Crystal; Symmetry; Case; Functional; Remark; Sharvin conductance per unit width with E_F shifted by -0.2 eV [G₀/nm]; Sharvin conductance per unit width with E_F shifted by -0.1 eV [G₀/nm]; Sharvin conductance per unit width with E_F shifted by +0.1 eV [G₀/nm]; Sharvin conductance per unit width with E_F shifted by +0.2 eV [G₀/nm]
Ir; Fm-3m, cubic; free-standing (111) slab, 1.11 nm thick,, 5 atomic planes, ordered array of 7.8 F adatoms per nm² on the upper surface, at 300 K, current flow in the [10-1] direction; DFT (r2SCAN); not checked against measurements; 21.2; 21.6; 19.9; 20.0